## NiAl(110) (clean surface), surface Ni atom (bonded to 6 Al and 3 Ni, and to S of the adsorbate; 0.1 Å below the adsorbate-free surface's top heavy atom) beside intact adsorbed thiophene, adsorbed at a surface density of 1.08 × 10¹⁴ per cm²
r2SCAN on r2SCAN+rVV10 geometries results
Bader charge of Ni (ground state): -1.44 e
Bader charge of Ni (with the core hole, counting its charge): -0.70 e

## Mo (molybdenum) [#229], step edge parallel to [-111] between (211) terraces, obtained from the unreconstructed stepped (312) surface with single-layer steps and 6.6 Å terraces
GGA-PBEsol results
remark: such dipoles came out smaller than the few measured ones
step dipole moment per period (positive if it lowers the work function): -0.057 D

## InP (indium monophosphide) [#216], uniaxial tension along [100] superimposed on a constant hydrostatic tensile stress of 2 GPa, other stress components relaxed, stress and strain relative to the hydrostatic state
r²SCAN results
remark: on a k-mesh that may miss the band edges
calculated band gap (at 0% tensile strain): 0.83 eV
calculated band gap (at 1% tensile strain): 0.79 eV
calculated band gap (at 2.5% tensile strain): 0.72 eV
calculated band gap (at 5% tensile strain): 0.59 eV
calculated band gap (at 7.5% tensile strain): 0.45 eV
calculated band gap (at 10% tensile strain): 0.28 eV

## Ag_2 on bare Ge(100)-p(2×2) with tilted (buckled) dimers, prior to any reaction with the substrate
HSE06+D3(BJ)//r2SCAN+rVV10 results
remark: the same calculation in r2SCAN+rVV10 missed its lab check; an atom lies within the surface
energy of the heaped or upright form less the flat-lying form: 0.63 eV

## polar orthorhombic (Pca21) HfO2 with Sn on 25% of the cation sites, stress-free, one quasi-random Hf24Sn8O64 cell, uniform polarization reversal with the polar and spacer layers swapping roles
HSE06 on r2SCAN+rVV10 geometries results
calculated band gap (at the transition state): 5.28 eV

## β-Si3N4 [P63/m], P on Si's site next to interstitial O, charge 0, spin 1/2, about Cs symmetry, nucleus: N with 3 Si at 1.73 Å, 2.8 Å from the atom with the most spin, mean of 2 alike
DD-PBE0 on HSE06 geometries results
isotropic ¹⁴N hyperfine coupling a: 1.44 MHz
axial ¹⁴N hyperfine coupling b (A∥ = a + 2b): 1.12 MHz
quadrupole coupling eQVzz/h of ¹⁴N: -2.33 MHz
net spin on the atom (in its Voronoi cell): 0.016 electrons

## W (wolfram) [#229], randomly distributed P_W substitutional defects, N_defects/N_sites = 6.0/100
GGA-PBEsol results
shortest distance from P to the nearest P: 3.04 Å
shortest distance from P to the nearest W: 2.47 Å
shortest distance from W to the nearest W: 2.65 Å

## isolated Y⁰–Rh⁰ atom pair, lowest state identified, negative values mean the rhodium end is negative
scalar-relativistic r2SCAN results
dipole moment (1.3 Å apart): -3.43 D
dipole moment (1.4 Å apart): -2.82 D
dipole moment (1.5 Å apart): -2.45 D
dipole moment (1.6 Å apart): -2.34 D
dipole moment (1.8 Å apart): -2.39 D
dipole moment (2 Å apart): -2.42 D

## bare Ru(0001) surface, inhibitor layer of 1-octanethiol (bound by OctSH → C8H17S* + ½ H2), lateral cell area: 1.57 nm²
rev-vdW-DF2//r2SCAN+rVV10 results
remark: r2SCAN+rVV10 missed its lab check on layers' densities and losses
saturation coverage (until sites run out or further molecules gain over 2.0 eV less than the first): 5.7 molecules per nm²

## the product complex of the gas-phase abstraction RuCl4 + SiH3 → RuCl3 + SiH3Cl, doublet
PW6B95-D3(BJ)//ωB97X-D3(BJ) results
remark: not checked against measurements; a ground state's spin is unsure
enthalpy at 298 K relative to the separated reactants: -280.0 kJ/mol

## zinc-blende InAs [F-43m], interstitial N
DD-RSH-CAM results
remark: a lower state may be missing; this method missed its lab check on levels
zero phonon line (hole capture at charge 0): 0.36 eV

## an adlayer of NO on Si-terminated NbSi2(10-12), 1.53 nm² cell
r2SCAN+rVV10//rev-vdW-DF2 results
remark: not checked against measurements; the surface itself rearranges; may be too high, as it was run without spin
mean adsorption energy per adsorbate (negative if bound) (3.9 per nm²): -2.56 eV
mean adsorption energy per adsorbate (negative if bound) (5.2 per nm²): -2.54 eV

## melt-quenched amorphous InGaZnO₄ (quench rate 3 K/ps), O atom (neighbours Ga at 1.94 Å (which has 5 O), Ga at 1.99 Å (5 O), In at 2.24 Å (5 O), In at 2.30 Å (6 O); 1.74 Å from the defect) at an O vacancy (charge +2; the missing O was bonded to 3 Ga; nearest metals Ga at 1.7 Å, Ga at 2.1 Å, Ga at 2.7 Å, Ga at 2.7 Å and In at 3.3 Å)
LAK with a full core hole on r2SCAN geometries results
remark: such values missed their lab check; a learned potential made the glass; includes a lasting rearrangement of the glass
shift of the onset of the O K-edge absorption (relative to the same atom without the defect): 0.16 eV
shift of the centroid of the O K-edge absorption (relative to the same atom without the defect): 0.11 eV

## diamond cubic elemental silicon, (Cᵢ–Ga_Si) defect complex, charge 0, C2v symmetry, local vibrational mode: the 2nd highest of 2, mainly a stretch of Ga-C
r²SCAN results
isotope shift of the harmonic wavenumber (¹³C in place of ¹²C at the defect's C): -22.3 cm-1

## ordered Hf₀.₅Zr₀.₅O₂ [#4], W_Hf, ordered alloy, under the most favorable growth conditions for the defect, Δμ_W = 0 eV and Δμ_Hf = -5.11 eV relative to the elemental phases
r2SCAN with HSE06 band edges results
remark: not checked against measurements
formation energy with Fermi level at valence band top (charge +2): -5.52 eV
formation energy with Fermi level at valence band top (charge +1): -2.45 eV
formation energy with Fermi level at valence band top (charge 0): 0.90 eV
formation energy with Fermi level at valence band top (charge -1): 5.55 eV
formation energy with Fermi level at valence band top (charge -2): 10.34 eV
formation energy with Fermi level at valence band top (charge -3): 15.26 eV

## gas-phase reaction Pd(tfac)2 → Pd(tfac) + tfac, tfac: trifluoroacetylacetonato
PBE0-D3(BJ) results
Pd-O distance to the leaving ligand in the reactant: 1.976 Å
total Wiberg-Mayer bond order to the leaving ligand: 0.80
Bader charge on the leaving ligand in the reactant: -0.51 e
electronic dissociation energy to unrelaxed fragments: 413 kJ/mol

## bare rutile TiO2(110), etch step *OH + *OH → *O + H2O(g) (H2O forming from OH and a neighbouring OH; once the site has reacted with 2 HBr), 1.15 nm² cell
r2SCAN+rVV10 results
remark: not checked against measurements; a better way to the gas may need less; sensitive to the slab's thickness
desorption energy of the gaseous product: 1.77 eV

## the Σ27 (115)[1-10] symmetric tilt grain boundary in rock-salt TaC
r²SCAN results
remark: not checked against measurements
grain boundary energy: 2.093 J/m²
excess volume per area: 0.52 Å

## nitrogen substituting for oxygen in amorphous indium zinc oxide with In:Zn = 1:1, first coordination shell of the O site before defect formation: Zn 1.96 Å, In 2.09 Å, In 2.14 Å, Zn 2.22 Å
r²SCAN results
remark: a learned potential made the glass; not checked against measurements, and a related check on crystals missed; one site in one model; in a larger cell the conduction band may take its electrons
reaction energy of filling the O vacancy (negative if favourable) (from ½N2, charge 0 when empty and -1 when filled, Fermi level at the conduction band minimum): 1.16 eV
reaction energy of filling the O vacancy (negative if favourable) (from ½N2, charge +2 when empty and -1 when filled, Fermi level at the conduction band minimum): 2.37 eV

## adsorbate-free W(110) against non-crystalline Si₃N₄ with 4.3 NH₂ and 4.3 NH per square nanometre, initial uptake of tetrakis(dimethylamido)hafnium after the inhibitor 3-hexyne (100 Pa; a layer with a one-molecule gap in each cell wherever it stays), at 10 Pa precursor
transition-state theory on rev-vdW-DF2//r2SCAN+rVV10 (no better than guessing on published processes) results
remark: this method missed its lab check on sticking probabilities; first steps on ideal surfaces, not a film's selectivity; one patch of a glass that a learned potential made; the slab has a lower form; this approach missed its lab check on selectivity; uptake on W(110) is rough
log10 of the uptake rate on W(110) over that on Si3N4 (150 °C): -6.9
log10 of the uptake rate on W(110) over that on Si3N4 (250 °C): -5.6
log10 of the uptake rate on W(110) over that on Si3N4 (350 °C): -4.7

## aqueous conversion of [Ni(C3H4N2)(OH)(H2O)4]⁺ (octahedral, triplet, ligand bound by 1 ring N, protonated at ring N) to [Ni(C3H4N2)(OH)(H2O)3]⁺ (square pyramidal, triplet, ligand bound by 1 ring N, protonated at ring N), balanced by liquid water; ligand, in any protonation state: pyrazole
LC-ωPBE-D3(BJ)/SMD//B3LYP-D4 with no outer waters results
remark: not checked against measurements
standard Gibbs energy change at 25 °C: 11.2 kJ/mol

## clean (001) face of TiSi₂ in the C54 structure, C atom (bonded to 3 H and C; one of 2 alike) of intact adsorbed ZnEt2, adsorbed at a surface density of 0.64 × 10¹⁴ per cm²
RPBE ΔSCF on r2SCAN+rVV10 geometries results
remark: its lab check passed, but had no case like this; the thin slab distorts; the surface is metastable, as it has a lower form
core-level C 1s binding energy (from the Fermi level, calibrated to one measured line): 284.98 eV

## amorphous indium gallium zinc oxide with an atomic ratio of In:Ga:Zn = 2:1:3, O atom (bonded to 2 In and 2 Zn; 3.97 Å from the defect) at an O vacancy (charge 0; the missing O was bonded to 1 In and 2 Zn; nearest metals In at 1.2 Å, Zn at 2.3 Å, Zn at 2.4 Å, In at 3.0 Å and Zn at 3.1 Å)
r²SCAN results
remark: such values missed their lab check; a learned potential made the glass; includes a lasting rearrangement of the glass
quadrupole coupling C_Q of ¹⁷O: 2.28 MHz
field-gradient asymmetry η: 0.11

## zinc-blende boron monophosphide, Sb_B, charge state +2, free-carrier scattering neglected, defect concentration 1 × 10²⁰ cm⁻³
PBEsol (partly with r2SCAN force constants) + T-matrix and Boltzmann transport results
remark: the same calculation in r2SCAN missed its lab check on dopants that give free carriers; from a small supercell, whose images affect the defect strongly
reduction of the lattice thermal conductivity at 300 K: 72 %
added thermal resistivity at 300 K: 5.2 m K/kW